Crystal	System	Method	Breaking O–O bond length in the transition state [angstrom]	Magnitude of the imaginary vibrational wavenumber at the saddle point, slab kept rigid [cm^-1]	net charge on the adsorbate at the saddle point (Bader partitioning) [e]	Zero-point energy correction to the forward activation energy [eV]
splitting of an adsorbed H2O2 molecule into 2 OH adspecies on Pt(111)	-	rev-vdW-DF2	1.57	317	0.03	-0.03
the reaction H2O2* → 2 OH* on Rh(111) precovered with 3.0 PF3 per nm²	1.01 nm² cell	rev-vdW-DF2	1.56	313	-0.03	-0.03